DFT results

Crystal  Space group  Theory  Remark  Enthalpy of mixing ΔH_mix with respect to pure C2221 selenium and C2221 sulfur [meV atom⁻¹]
S7 Se1  P1  LDA  doubtful: it includes the strain energy of another functional's geometry  11.15
Se3S5  P1  rev-vdW-DF2  -  24.96
Se3S  P1  r2SCAN+D3(BJ)  -  14.99